Computed values

Formula  Space group  Case  Method  Remark  Result
substitutional Si on Cu sites at the θ-CuAl₂ (101)[010] symmetric tilt boundary  -  solute coverage 4.34 atoms/nm²  r2SCAN + Landauer transport  this method missed its lab check on pure metals' clean boundaries; a lower structure of the clean boundary exists; the solute hardly binds there; the solute's site lies off the boundary plane; may not be converged  excess specific resistance relative to the clean boundary 0.203 fΩ m²; resistance–area product (RA) 0.871 fΩ m²; average electron reflection coefficient 46.0 %; Landauer conductance per unit cross-sectional area 0.5275 ×10¹⁵ S/m²
methylated amorphous SiO2 (a model of SiOCH), with 2.8 Si-CH3 and 1.4 OH per nm²  -  butyl(dimethylamino)dimethylsilane adsorbed, 1.45 nm² cell, gas at 10 Pa  transition-state theory on ωB97M-V//r2SCAN+rVV10  not checked against measurements; one patch of a glass that a learned potential made; the slab may have a lower form  common logarithm of the fraction of sites occupied by the intact molecule at equilibrium at 250 °C, disregarding reactions -5.6
gas-phase dissociation nPrCOOH → nPr + HOCO  -  parent molecule: butyric acid  ωB97M-V//ωB97X-D3(BJ)  not checked against measurements  bond dissociation energy at 0 K 4.05 eV
dissociative electron attachment to gas-phase Si₂H₆ yielding H⁻ and Si₂H₅  -  -  B2GP-PLYP-D3(BJ)//ωB97X-D3(BJ)  not checked against measurements  reaction threshold energy from thermochemistry at 0 K 3.18 eV
an isolated pair of neutral B and As atoms  -  lowest electronic state found  scalar-relativistic r2SCAN  -  highest occupied molecular orbital energy at a separation of 1.4 Å -6.98 eV; highest occupied molecular orbital energy at a separation of 1.5 Å -6.71 eV; highest occupied molecular orbital energy at a separation of 1.6 Å -6.44 eV
gaseous GaMe3  -  name: trimethylgallium (TMGa)  binary-encounter-Bethe (BEB) theory on Hartree-Fock orbitals with an ωB97M-V threshold  not checked against measurements  total cross section for ionization by electron impact at 10 eV 0.110 Å²; total cross section for ionization by electron impact at 12 eV 0.681 Å²; total cross section for ionization by electron impact at 15 eV 1.65 Å²; total cross section for ionization by electron impact at 20 eV 4.64 Å²; total cross section for ionization by electron impact at 30 eV 8.56 Å²; total cross section for ionization by electron impact at 50 eV 11.7 Å²
bare ruthenium(0001)  -  dicarbonyl(cyclopentadienyl)(ethyl)ruthenium adsorbed on a full inhibitor layer of acetic acid (bound by AcOH → C2H3O2* + ½ H2; 7.6 per nm²), less one molecule per cell,, at a gas pressure of 10 Pa, in a 1.57 nm² simulation cell  transition-state theory on rev-vdW-DF2//r2SCAN+rVV10  not checked against measurements; with estimated vibrations  common logarithm of the fraction of sites occupied by the intact molecule at equilibrium at 250 °C, disregarding reactions -10.8
amorphous WO₃, OH coverage 4.1 nm⁻² (native WOx model)  -  tricarbonyl(trimethylenemethane)ruthenium adsorbed, at a gas pressure of 10 Pa, in a 1.46 nm² simulation cell  transition-state theory on ωB97M-V//r2SCAN+rVV10  not checked against measurements; one patch of a glass that a learned potential made  common logarithm of the fraction of sites occupied by the intact molecule at equilibrium at 250 °C, disregarding reactions -6.9
a-Al₂O₃ with a surface OH coverage of 7.2 per nm²  -  reaction O-H* + MoO2Cl2 → O-MoO2Cl* + HCl at a full inhibitor layer of butylamine (bound by BuNH2 + OH* → C4H10N* + H2O; 3.6 per nm²), less one molecule per cell,, at a gas pressure of 10 Pa, in a 1.11 nm² simulation cell  transition-state theory on ωB97M-V//r2SCAN+rVV10  not checked against measurements; an unconfirmed saddle; one patch of a glass that a learned potential made; the separated products may be too high; the slab has a lower form; with estimated vibrations  common logarithm of the net per-site reaction rate in s⁻¹ at 250 °C, competition from other reactions ignored 3.7; common logarithm of the net per-site reaction rate in s⁻¹ at 400 °C, competition from other reactions ignored 2.8; common logarithm of the net per-site reaction rate in s⁻¹ at 550 °C, competition from other reactions ignored 2.2
amorphous InGaZnO4  -  Ga atom (with a share of the trapped electrons; neighbours O at 1.94, 1.95 and 1.97 Å; nearest metal Zn at 2.44 Å; 1.47 Å from the defect) at an O vacancy holding one H (charge -1; as H on metal; the missing O was bonded to 3 In and 1 Ga; nearest metals Ga at 1.5 Å, Zn at 1.9 Å, Ga at 2.2 Å, Zn at 3.2 Å and Ga at 3.3 Å)  DFT-r2SCAN  such values missed their lab check; a learned potential made the glass; metals trap two of the electrons, and in HSE06 such forms are almost never as stable as charge +1; the sign means little, as η is near 1  nuclear quadrupole coupling constant C_Q of ⁷¹Ga 15.6 MHz; quadrupolar asymmetry 0.88
niobium trialuminide  I4/mmm, #139  Cu incorporated on the Al sublattice (CuAl), Al 4d site, D0_22 structure  DFT-r2SCAN  not checked against measurements  ΔEf relative to the most stable Cu site (Al-rich limit set by E_f = 0 for a native defect) 1.25 eV; ΔEf relative to the most stable Cu site (Nb-rich limit set by E_f = 0 for a native defect) 0.00 eV; formation energy relative to the most stable Cu site, at the midpoint of the chemical potential range 0.00 eV
the reaction HCl* + O* → OH* + Cl* on Si-terminated tetragonal WSi2(112)  -  -  harmonic transition-state theory on RPBE//rev-vdW-DF2  the surface itself rearranges; a lower minimum lies just before the saddle  200 °C forward rate constant per site at unit coverages, log10(k/s⁻¹) 10.6; 300 °C forward rate constant per site at unit coverages, log10(k/s⁻¹) 10.7; 400 °C forward rate constant per site at unit coverages, log10(k/s⁻¹) 10.8
zinc-blende InP  F-43m  interstitial H, net spin 1 μB at charge 0 and 0 μB at charge -1, in a metastable form at charge 0  HISS  one charge is never the lowest (negative U); such values missed their lab check  reorganisation energy λ for q = 0, starting at the q = -1 equilibrium geometry 0.53 eV; SHR in charge state 0, from the geometry of charge state -1 40; effective vibrational energy ħΩ of the charge 0 state along the 0/-1 configuration coordinate 13 meV; reorganisation energy λ for q = -1, starting at the q = 0 equilibrium geometry 0.54 eV; SHR in charge state -1, from the geometry of charge state 0 34; effective vibrational energy ħΩ of the charge -1 state along the 0/-1 configuration coordinate 15 meV
monoclinic gallium sesquioxide  -  H at an interstitial site adjacent to the O vacancy (Hᵢ–V_{O}), O site in a shell of 3 Ga, mean radius 1.91 Å, charge states +3 and +2 with net moments of 0 μB and 1 μB respectively, the +3 state being metastable  DFT-r2SCAN  it has rearranged away from the named sites; one charge is never the lowest (negative U); the pair isn't bound at some charges; one vibration describes it poorly; the host also self-traps holes; from an extrapolated curve; such barriers missed their lab check, and real ones can be far lower  nonradiative hole capture barrier in the Marcus approximation, charge state +2 before capture 0.02 eV
diamond-structure Ge (Fd-3m) in which C replaces 0.781% of the atoms (N_C = 3.4×10²⁰ cm⁻³)  -  periodic dopants in the neutral charge state, undoped r2SCAN lattice vectors, spin-orbit effects omitted, bottom of the conduction band taken at L  TASK on r2SCAN geometries  not checked against measurements  number of free carriers each dopant contributes to the host bands 0.00
elemental rhodium  Fm3̄m, #225  exchange of a solute Co atom with a neighboring Rh vacancy, d = 2.69 Å, Δ(x, y, z) = (0, 0.5, 0.5) in fractional coordinates  RPBE  not checked against measurements  forward hop barrier 1.18 eV
hydroxylated monoclinic HfO2(-111), with 2.3 terminal OH and 2.3 bridging OH per nm²  -  surface Hf atom (bonded to 6 O, and to S of the adsorbate; 1.8 Å below the adsorbate-free surface's top heavy atom) beside intact adsorbed H2S, coverage 0.76 per nm²  r2SCAN on r2SCAN+rVV10 geometries  -  Bader charge on Hf in the ground state 2.62 e; atoms-in-molecules (AIM) charge on Hf with the core vacancy present and its charge counted 2.74 e
NH₃* + Br* → NH₂* + HBr* on Si-terminated TaSi₂(101̄2)  -  -  optB88-vdW//rev-vdW-DF2  not checked against measurements  reaction energy E_rxn, non-interacting separate adsorbates 0.81 eV
oxygen vacancy (V_O) close to the interface between amorphous HfO₂ and amorphous In₂O₃  -  6.5 Å into the amorphous In2O3 from interface 2, total charge 0, reaction: the O vacancy + H2 → 2 H on its cations  DFT-r2SCAN  one path at one site in one model; not checked against measurements  activation barrier in the forward direction 0.46 eV; Ea,rev 0.77 eV; reaction energy, ΔE -0.30 eV
Hf(NH₂)Cl₄(a) → Hf(NH)Cl₄(a) + H(a) on HfN(100)-Hf/N  -  -  harmonic transition-state theory on rev-vdW-DF2  this method missed its lab check on barriers; the program warned about an electronic state  base-10 logarithm of the forward reaction rate constant in s⁻¹ at 200 °C -0.2; base-10 logarithm of the forward reaction rate constant in s⁻¹ at 300 °C 2.0; base-10 logarithm of the forward reaction rate constant in s⁻¹ at 400 °C 3.6; log10 of the backward rate constant in site⁻¹ s⁻¹ at 300 °C and unit coverages -1.2
amorphous In-Zn mixed oxide with a molar In-to-Zn ratio of 1:1  -  In atom (bonded to 4 O and 1 H; to 5 O without the defect; 2.16 Å from the defect) at an O vacancy holding two H (charge +2; as one H on metal and a hydroxyl; the missing O was bonded to 4 In; nearest metals In at 1.9 Å, In at 2.2 Å, In at 2.3 Å, In at 2.3 Å and Zn at 3.5 Å)  LAK on r2SCAN geometries  such values missed their lab check, which had only other elements; a learned potential made the glass  nuclear quadrupole interaction constant C_Q(¹¹⁵In) -233 MHz
amorphous In-Zn mixed oxide with a molar In-to-Zn ratio of 1:2  -  O atom (bonded to 2 In and 2 Zn at 1.99 to 2.14 Å), no defects, quench #2  DFT-r2SCAN  such values missed their lab check; a learned potential made the glass; the sign means little, as η is near 1  ¹⁷O NMR quadrupolar coupling parameter C_Q 1.03 MHz; quadrupolar asymmetry 0.91
amorphous Ga-Zn mixed oxide with a molar Ga-to-Zn ratio of 1:1  -  Zn atom (bonded to 4 O and 1 H; to 4 O without the defect; 1.88 Å from the defect) at interstitial H (charge -1; as H on metal; nearest metals Zn at 1.7 Å, Zn at 1.9 Å, Zn at 2.3 Å, Zn at 2.8 Å and Zn at 3.0 Å)  HSE06 on r2SCAN geometries  such values missed their lab check; a learned potential made the glass; usually not the lowest form at this charge; includes a lasting rearrangement of the glass  ⁶⁷Zn quadrupolar coupling constant C_Q -14.4 MHz
Si-Si bond cleavage in Si(SiH₃)₂(OH)-SiH₃ (a cluster model of silicon) by HF in aqueous solution  -  microsolvated by 4 extra waters, 1 mol/L etchant, associative route  ωB97M-V/SMD//B3LYP-D4  this method missed its lab check; the change with temperature is unreliable  ΔG‡(80 °C, largest rise from reactants or any earlier minimum) 101.3 kJ mol⁻¹; log10 of the pseudo-first-order Eyring rate constant per bond in s⁻¹ at 80 °C and 1 mol/L etchant -2.1
3C-SiC  F-43m  O on C's site, in its lowest form at each charge  DFT-HSE06  a charge isn't stable at this strain; not checked against measurements  ΔEf (q = 0) at a hydrostatic volume change ΔV/V0 = -1.5% 8 meV; ΔEf (q = 0) at a hydrostatic volume change ΔV/V0 = +1.5% -12 meV; strain-induced change in formation energy of the defect in charge state 0, most favourable orientation, (001) biaxial strain of -2% -46 meV; strain-induced change in formation energy of the defect in charge state 0, most favourable orientation, (001) biaxial strain of +2% -77 meV; change in defect formation energy at -1% strain under uniaxial stress along [110] for charge state 0, most favorable orientation -39 meV; change in defect formation energy at +1% strain under uniaxial stress along [110] for charge state 0, most favorable orientation -54 meV
BN  F-43m  vacancy of B next to a vacancy of N, charge -1, spin 1/2, about Cs symmetry, nucleus: B with 4 N at 1.52 to 1.59 Å, 1.52 Å from the atom with the most spin, mean of 2 alike  PBEsol on HSE06 geometries  -  isotropic component of the boron-11 hyperfine interaction -10.2 MHz; axial part b of the boron-11 hyperfine tensor (where A∥ = a + 2b) 2.17 MHz; ¹¹B quadrupolar coupling constant CQ -0.60 MHz; site spin magnetisation (Voronoi-cell integration) 0.001 electrons
CH₂C(CH₂)O* → CH₂C(CH)O* + H* on Cu(111)  -  -  r2SCAN+rVV10//rev-vdW-DF2  not checked against measurements  reaction energy E_rxn, non-interacting separate adsorbates 0.95 eV
Ir on Mg(0001) in pseudomorphic registry  -  -  r2SCAN+rVV10  -  in-plane biaxial strain relative to the film's own bulk fcc (111) (positive = tensile) 17.2 %
CH₃ adsorbed on W(110)  -  slab area 1.14 × 10⁻¹⁴ cm² per cell  optB88-vdW//rev-vdW-DF2  lies above a mixture of thinner and denser layers in rev-vdW-DF2  coverage-averaged adsorption energy at 11.4/nm², per adsorbate, negative when stable -1.76 eV
amorphous phase of In-Ga-Zn-O with 3:2:1 cation stoichiometry  -  O atom (bonded to 3 In; to 3 In and 1 Ga without the defect; 3.53 Å from the defect) at interstitial H (charge -1; as a hydroxyl; nearest metals In at 2.6 Å, In at 2.7 Å, In at 2.9 Å, In at 2.9 Å and Ga at 3.2 Å)  DFT-r2SCAN  not checked against measurements; a learned potential made the glass; it may ionize in a larger cell; metals trap two of the electrons, and in HSE06 such forms are almost never as stable as charge +1; without the cell's charged background, about 0.2 eV higher per unit of positive charge; with the core hole its sign may differ  O 1s BE shift (initial state only) vs. mean O BE of the defect-free film -0.46 eV; initial-state O 1s core-level binding energy shift relative to the same atom in the defect-free structure -0.15 eV
amorphous SiBCN with 8% H (modelled as Si28B24N54C8H10)  -  reaction B-N + NH3 → B-NH2 + H-N of one molecule with one B-N bond, at one 1.44 Å bond picked as typical, with the attacked B bonded to 2 N and 1 C, and the leaving N to 2 B and 1 Si at angles of 98° and 129° to the bond, at the transition state  r2SCAN+rVV10  the glass is a bond-switching model; the attacked bond doesn't fully break  q_Bader(attacked B) 2.14 e; atoms-in-molecules (AIM) net charge of the leaving nitrogen -2.13 e; atoms-in-molecules (AIM) net charge of the molecule's nitrogen -1.47 e; q_Bader(transferred H) 0.49 e
amorphous phase of In-Ga-Zn-O with 4:2:3 cation stoichiometry  -  O atom (neighbours Ga at 1.98 Å (which has 6 O), In at 2.06 Å (5 O), In at 2.09 Å (5 O); 3.71 Å from the defect) at an O vacancy holding one H (charge +1; as H on metal; the missing O was bonded to 1 In, 1 Ga and 2 Zn; nearest metals Zn at 1.9 Å, Zn at 2.0 Å, Ga at 2.9 Å, Ga at 3.0 Å and In at 3.7 Å)  HSE06 on r2SCAN geometries  such values missed their lab check; a learned potential made the glass; includes a lasting rearrangement of the glass  ¹⁷O NMR quadrupolar coupling parameter C_Q 5.84 MHz; quadrupolar asymmetry 0.77